According to r2SCAN, from the elastic constants, triclinic CaGe₂O₅ [#2] has a longitudinal sound velocity v_l (polycrystalline average) of 6.76 km/s, a polycrystalline transverse sound velocity of 3.65 km/s and a θ_D from the elastic constants C_ij of 532 K.